DFT results

At the SevenNet-0 (machine-learned potential) level, trigonal Pb₂SnSe₂Te (P-3m1, no. 164) ((10-10) in-plane biaxial strain of +1.5%) shows a V/N of 31.4 Å3/atom.
According to r2SCAN, triclinic Na₂LiInBr₂Cl₄ (P1, no. 1) has a V/N of 26.5 Å3/atom.
At the SOGGA level, orthorhombic Sc₃GaN₄ (Cmmm, no. 65) shows a V/N of 10.7 Å3/atom.
According to SG4, orthorhombic Al₅Ge (Cmmm, no. 65) has a V/N of 16.4 Å3/atom.
According to r2SCAN, orthorhombic SrMg₂PtSn (Fmm2, no. 42) has a V/N of 24.7 Å3/atom.
According to HSE06, SrLiZn2Ga (Imm2) has a V/N of 21.7 Å3/atom.
According to PBEsol, cubic CuPd₂In (Fm-3m, no. 225) has a V/N of 15.0 Å3/atom.
At the PET-MAD-S 1.6 (machine-learned potential) level, monoclinic Sn₃Zn₂SeSTe₃ (Cm, no. 8) shows a V/N of 30.9 Å3/atom.
At the HISS level, orthorhombic CsInSe (Cmcm, no. 63) shows a V/N of 36.0 Å3/atom.
According to PBEsol, orthorhombic YNaSSe (Cmmm, no. 65) has a V/N of 23.3 Å3/atom.
At the optB88-vdW level, tetragonal YHfIr₂Al (I-4m2, no. 119) shows a V/N of 19.8 Å3/atom.
According to HISS, hexagonal SrMgAl₄ (P6/mmm, no. 191) has a V/N of 22.3 Å3/atom.